First-principles data

BeZn4S5 (space group R3m, rhombohedral) by PET-OMAD-S (machine-learned potential) → elastic stiffness constant C44 32.25 GPa, polycrystalline Poisson's ratio ν (Hill average) 0.300, longitudinal acoustic velocity (polycrystalline average) 5.692 km/s, polycrystalline shear wave velocity 3.045 km/s, Debye temperature (elastic) 384.8 K
TiTaNbRu3 (space group P4mm, tetragonal) by MACE-MPA-0 (machine-learned potential) → elastic stiffness constant C44 42.11 GPa, polycrystalline Poisson's ratio ν (Hill average) 0.357, longitudinal acoustic velocity (polycrystalline average) 5.097 km/s, polycrystalline shear wave velocity 2.405 km/s, Debye temperature (elastic) 322.5 K
AuPdCuSn (space group I-4m2, tetragonal) by MACE-MPA-0 (machine-learned potential) → elastic stiffness constant C44 26.18 GPa, polycrystalline Poisson's ratio ν (Hill average) 0.418, longitudinal acoustic velocity (polycrystalline average) 3.360 km/s, polycrystalline shear wave velocity 1.263 km/s, Debye temperature (elastic) 166.9 K
In2AlN2P (space group P3m1, trigonal) by PET-OMat-S (machine-learned potential) → elastic stiffness constant C44 29.96 GPa, polycrystalline Poisson's ratio ν (Hill average) 0.328, hardness (Vickers, empirical estimate) 5.743 GPa, longitudinal acoustic velocity (polycrystalline average) 5.424 km/s, polycrystalline shear wave velocity 2.743 km/s, Debye temperature (elastic) 354.1 K